Computed values

Q: What does r²SCAN+D3(BJ) give for a 2D form of SbAsTe3 (C2/m) (2L)?
A: The EA is 4.28 eV.

Q: What does r²SCAN+D3(BJ)+SOC give for the (110) surface of Sr5N2S2 (C2/m) (13.4 Å film)?
A: The EA is 2.17 eV.